* BaPb2Sn3O9 in P4/mmm, +3% uniaxial strain along [110]: DFT (PBEsol) strain energy per atom 7.903 meV per atom, stress along the uniaxial loading direction (positive for tension) 6.344 GPa